Calculated properties

When a N-on-S substitution in rock-salt plutonium monosulphide (1 in 16) is calculated with DFT-HSE06, the net spin moment of the cell is 88.62 μB and the largest spin moment on one atom is 5.008 μB.
When a Cd-on-In substitution (site 1 of 2) in In2LaCsI6 (space group R3) (25% Cd) is calculated with r2SCAN+rVV10, the net spin moment of the cell is 1 μB and the largest spin moment on one atom is 0.309 μB.
When a neutral O vacancy (next to 1 Al and 1 Mo) in Sr3Al2MoO9 (space group P-3m1) (45-atom cell) is calculated with DFT-r2SCAN, the net spin moment of the cell is 2 μB.
We ran r2SCAN+D3(BJ)-ATM on O substituting for F (next to 1 Al) in Na2MgAlF7 (space group Imma) (1 in 28) and found that its net spin moment of the cell is 1 μB and its largest spin moment on one atom is 0.815 μB.
When a neutral Zr vacancy in Y2ZrO5 (space group C2/c) (32-atom cell) is calculated with DFT-r2SCAN (remark: doubtful: the cell, or its vacuum, may be too small for this result), the net spin moment of the cell is 2 μB and the largest spin moment on one atom is 0.715 μB.
When a P-on-Ni substitution in dinickel orthosilicate spinel (1 in 8) is calculated with DFT (LDA), the net spin moment of the cell is 13 μB and the largest spin moment on one atom is 1.543 μB.
We ran r2SCAN+D3(BJ)-ATM on a Bi-on-Te substitution in chalcopyrite copper indium ditelluride (1 in 16) (remark: doubtful: the moment doesn't fit the electron count, so bands are partly filled on this k-mesh) and found that its net spin moment of the cell is 0.750 μB and its largest spin moment on one atom is 0.113 μB.
When Sn substituting for Fe in AgFeF4 (space group Cmcm) (1 in 6) is calculated with DFT (LDA) (remark: not the ground state), the net spin moment of the cell is 24 μB and the largest spin moment on one atom is 4.220 μB.
We ran PBEsol+D3(BJ) on neutral I on the Te site (site 3 of 7) in As5Te7I (space group P1) (26-atom cell) (remark: doubtful: the moment doesn't fit the electron count, so bands are partly filled on this k-mesh) and found that its net spin moment of the cell is 0.543 μB and its largest spin moment on one atom is 0.073 μB.
When a Mn-on-Sb substitution (site 3 of 3) in delta-Sb2Te (1 in 24) is calculated with HISS, the net spin moment of the cell is 4.667 μB and the largest spin moment on one atom is 4.635 μB.
When a neutral Ca-on-Sb antisite in Ca2MnSbO6 (space group C2/m) (40-atom cell) is calculated with DFT-PBEsol (remark: not the ground state), the net spin moment of the cell is 13 μB and the largest spin moment on one atom is 2.726 μB.
We ran DFT-r2SCAN on Na substituting for Sr in tetragonal SrHfO3 (space group I4/mcm) (1 in 6) and found that its net spin moment of the cell is 1 μB and its largest spin moment on one atom is 0.096 μB.
We ran DFT-r2SCAN on a neutral Ga vacancy defect (site 1 of 2) in Ga2Mg3Si3N8 (space group P-4) (32-atom cell) and found that its net spin moment of the cell is 3 μB and its largest spin moment on one atom is 0.495 μB.
We ran MS-B86bl on neutral Li at an interstitial site in MnRbI3 (space group P-1) (30-atom cell) (remark: doubtful: the moment doesn't fit the electron count, so bands are partly filled on this k-mesh) and found that its net spin moment of the cell is 0.859 μB and its largest spin moment on one atom is 4.319 μB.
When a Tl-on-Si substitution in InSiTe3 (space group P-31m) (25% Tl) is calculated with r2SCAN+D3(BJ) (remark: doubtful: the moment doesn't fit the electron count, so bands are partly filled on this k-mesh), the net spin moment of the cell is 0.556 μB and the largest spin moment on one atom is 0.064 μB.
We ran DFT-PBEsol on a neutral Co interstitial in CoCaOS (space group Cmc2_1) (32-atom cell) (remark: doubtful: the moment doesn't fit the electron count, so bands are partly filled on this k-mesh) and found that its net spin moment of the cell is 2.59 μB and its largest spin moment on one atom is 1.788 μB.
We ran DFT-HSE06 on a Ge-on-Sb substitution (site 1 of 2) in AlIn6P5Sb2 (space group P1) (1 in 4) (remark: doubtful) and found that its net spin moment of the cell is 0.000 μB and its largest spin moment on one atom is 0.000 μB.
When an Ir-on-Ta substitution in B-ditantalum pentoxide (1 in 8) is calculated with r2SCAN+D3(BJ)-ATM, the net spin moment of the cell is 2 μB.
When a Bi-on-Mg substitution in magnesium telluride (space group F-43m) (1 in 16) is calculated with DFT-PBEsol (remark: doubtful), the net spin moment of the cell is 0.250 μB and the largest spin moment on one atom is 0.079 μB.
We ran r2SCAN+rVV10 on As substituting for O (site 2 of 4) in Cs2Li2TiO4 (space group P-1) (1 in 16) and found that its net spin moment of the cell is 1 μB and its largest spin moment on one atom is 0.446 μB.
When a Cd-on-Y substitution in yttrium monoaluminate (space group Pnma) (1 in 8) is calculated with DFT-PBEsol (remark: doubtful: the moment doesn't fit the electron count, so bands are partly filled on this k-mesh), the net spin moment of the cell is 0.873 μB and the largest spin moment on one atom is 0.091 μB.
When neutral In on the As site (site 7 of 7) in Al5In2As7 (space group Cm) (42-atom cell) is calculated with HLE17, the net spin moment of the cell is 2.006 μB and the largest spin moment on one atom is 0.344 μB.
We ran PBEsol+SOC on K substituting for Y in M-YTaO4 (space group C2/c) (1 in 8) and found that its net spin moment of the cell is 2 μB, its largest spin moment on one atom is 0.495 μB and its largest orbital moment on one atom, in size is 0.002 μB.
When a Cd-on-In substitution in cubic elpasolite InKCs2Cl6 (1 in 4) is calculated with rMS-RPBEl, the net spin moment of the cell is 0.998 μB and the largest spin moment on one atom is 0.111 μB.
We ran DFT (LDA) on a Re-on-Ta substitution in Co2Ta (space group Fd-3m) (1 in 8) (remark: doubtful) and found that its net spin moment of the cell is 0.014 μB.
When neutral Li on the Ge site in CdLi2GeS4 (space group Pmn2_1) (32-atom cell) is calculated with DFT-r2SCAN, the net spin moment of the cell is 1 μB and the largest spin moment on one atom is 0.246 μB.
When a S-on-O substitution (next to 2 Fe) in Fe2ZrBa3O9 (space group P-3m1) (3.7% S) is calculated with HISS, the net spin moment of the cell is 24 μB.
When Bi substituting for Sn in Zn2SnSiN4 (space group I-4) (1 in 5) is calculated with DFT (LDA), the net spin moment of the cell is 0.926 μB and the largest spin moment on one atom is 0.186 μB.
We ran DFT-r2SCAN on neutral Ga on the Ru site in GaRuF6 (space group R-3) (32-atom cell) and found that its net spin moment of the cell is 3 μB and its largest spin moment on one atom is 0.731 μB.
When a Cl-on-N substitution in wurtzite gallium mononitride (5.56% Cl) is calculated with DFT-PBEsol (remark: doubtful), the net spin moment of the cell is 0.216 μB and the largest spin moment on one atom is 0.007 μB.
When a Sb-on-Te substitution in dipotassium ditelluride (space group P6_3/mmc) (1 in 16) is calculated with DFT-HSE06, the net spin moment of the cell is 1 μB and the largest spin moment on one atom is 0.431 μB.
When a Tl-on-Hg substitution in ZnHgMgSe3 (space group P3m1) (1 in 4) is calculated with DFT-r2SCAN (remark: doubtful: the moment doesn't fit the electron count, so bands are partly filled on this k-mesh), the net spin moment of the cell is 0.778 μB and the largest spin moment on one atom is 0.153 μB.